Ca2Mg5Si8O22(OH)2 (space group C2/m)
functional: r²SCAN
elastic constant C11: 116 GPa
elastic constant C12: 53.0 GPa
elastic constant C13: 53.7 GPa
elastic constant C22: 196 GPa
elastic constant C23: 52.9 GPa
elastic constant C33: 192 GPa

Ga5PdRu4 (space group P4/mmm)
functional: r²SCAN
4d-projected local density of states at the Fermi level per eV per ruthenium atom: 1.23
4d-projected local density of states at the Fermi level per eV per palladium atom: 0.16
4s-projected local density of states at the Fermi level per eV per gallium atom: 0.027
4p-projected local density of states at the Fermi level per eV per gallium atom: 0.13